Calculated properties

Task: estimate the r2SCAN meta-GGA result for Ti2PtPdSi4 [Pm] (-1% uniaxial strain along [010]).
Answer: length of lattice vector a 4.733 Å, unit-cell edge length b 3.730 Å, cell parameter along the c axis 6.673 Å, D<sub>calc</sub> 7.184 g/cm^3, average nearest-neighbor distance 2.438 Å and smallest first-neighbour distance of titanium 2.437 Å

Task: estimate the DFT (PBE) result for β-NaS (at 4 GPa).
Answer: length of lattice vector a 4.356 Å, cell parameter along the c axis 9.746 Å, D<sub>calc</sub> 2.283 g/cm^3, average nearest-neighbor distance 2.478 Å, smallest first-neighbour distance of sulfur 2.158 Å and longest S bond length in the first coordination shell 2.158 Å
As measured, NaS (β, Li2O2 type, P63/mmc) at ambient pressure has a = 4.494, c = 10.228 Å (X-ray diffraction) and a density of 2.05 g/cm³.

Task: estimate the DFT (PBEsol) result for Cd2SeTe [P-4m2] (+3% biaxial strain in the (001) plane).
Answer: length of lattice vector a 4.592 Å, cell parameter along the c axis 5.993 Å, D<sub>calc</sub> 5.670 g/cm^3, average nearest-neighbor distance 2.713 Å, smallest first-neighbour distance of cadmium 2.683 Å and longest Cd bond length in the first coordination shell 2.802 Å

Q: What does DFT (PBEsol) give for Ga3Al2Sb3Bi2 [R3m] (-2% biaxial strain in the (0001) plane)?
A: The length of lattice vector a is 4.305 Å, the cell parameter along the c axis is 54.37 Å, the D<sub>calc</sub> is 5.974 g/cm^3, the average nearest-neighbor distance is 2.655 Å, the smallest first-neighbour distance of gallium is 2.638 Å and the longest Ga bond length in the first coordination shell is 2.725 Å.

Q: What does r2SCAN meta-GGA give for Ga1 In1 P1 Sb1 [Pmm2]?
A: The length of lattice vector a is 4.205 Å, the unit-cell edge length b is 4.265 Å, the cell parameter along the c axis is 6.063 Å, the D<sub>calc</sub> is 5.151 g/cm^3 and the average nearest-neighbor distance is 2.530 Å.

Q: What does DFT (PBEsol) give for the manganese arsenide MnAs [Pnma] (-0.5% biaxial strain in the (001) plane)?
A: The length of lattice vector a is 5.393 Å, the unit-cell edge length b is 3.356 Å, the cell parameter along the c axis is 5.993 Å, the D<sub>calc</sub> is 7.953 g/cm^3, the average nearest-neighbor distance is 2.331 Å and the smallest first-neighbour distance of arsenic is 2.331 Å.
In experiments on unstrained MnAs (P63/mmc), the density is 6.17 g/cm³ (powder, 293 K).

Q: What does DFT (PBEsol) give for the copper cadmium tin oxide Cu<sub>2</sub>CdSnO<sub>4</sub> [P-3m1]?
A: The length of lattice vector a is 3.411 Å, the cell parameter along the c axis is 11.49 Å, the D<sub>calc</sub> is 6.056 g/cm^3, the average nearest-neighbor distance is 1.900 Å, the smallest first-neighbour distance of oxygen is 1.753 Å and the longest O bond length in the first coordination shell is 1.851 Å.

Task: estimate the r2SCAN meta-GGA result for the tantalum niobium nitride TaNb<sub>2</sub>N<sub>3</sub> [Cm].
Answer: length of lattice vector a 7.700 Å, unit-cell edge length b 2.949 Å, cell parameter along the c axis 5.864 Å, D<sub>calc</sub> 10.43 g/cm^3, average nearest-neighbor distance 2.223 Å and angle β between the conventional lattice vectors a and c 102.1 °